Simulation summary

| compound | symmetry | case | theory | remark | result |
|---|---|---|---|---|---|
| Cu4MnTe4(001) surface | I-42m | slab thickness = 11.8 Å | HSE06 | - | density of states N(E) averaged over approximately E_F ± 0.2 eV 0.318 states/eV per atom; spin polarization ratio near the Fermi energy 30.04 %; largest local spin magnetic moment μ_spin 4.200 μ_B |
| BaPt4B4 | I4/m | - | GGA-PBEsol | - | density of states N(E) averaged over approximately E_F ± 0.2 eV 0.204 states/eV per atom; VRH shear modulus G 48.34 GPa; Young's modulus (Voigt–Reuss–Hill average) 133.4 GPa; elastic tensor component C11 287.5 GPa; elastic tensor component C12 141.9 GPa; elastic tensor component C13 147.6 GPa |
| CaLa2O2(100) surface | I4/mmm | slab thickness = 8.2 Å | HSE12 | doubtful | density of states N(E) averaged over approximately E_F ± 0.2 eV 0.461 states/eV per atom |
| LaRuGe3 | I4mm | (100) surface, 6.6 Å film | r²SCAN | - | density of states N(E) averaged over approximately E_F ± 0.2 eV 0.498 states/eV per atom |